PBEsol on r²SCAN geometries predicts that an extra Ni atom in porous organosilicate glass (SiCOH) with two methyl groups to three Si (charge +1, Fermi level at mid-gap, mean over cells' lowest sites) (remark: not checked against measurements; the glass is a bond-switching model) has a solution energy referenced to bulk Ni of 3.14 eV and a solution energy with a gas-phase Ni atom as reference of -2.32 eV.